Calculations on a (11-20)-oriented Ga3PAs2 surface (space group P3m1, No. 156) (7.9 Å thin film) with PBE yield an E_vac − E_CBM of 3.87 eV.

With PBE, we obtain for a (110)-oriented IrCoNiCu surface (space group Pmm2, No. 25) (6.4 Å thin film) an average nearest-neighbor distance of 2.526 angstrom, a height difference between the highest and lowest nuclei in the film of 4.418 angstrom and a closest atom–atom distance of 2.506 angstrom.

With TPSS, we obtain for neutral interstitial O in AlB2-type YB2 (24-atom supercell) a DOS near E_F (about ±0.4 eV) of 0.284 states/eV per atom.

Calculations on a neutral Sn vacancy defect (site 1 of 6) in Sn3GeO8 (space group Pmm2, No. 25) (24-atom supercell) with PBE yield a computed maximum gap around the Fermi energy of 0.647 eV and a computed electronic gap between occupied and empty levels of 0.000 eV.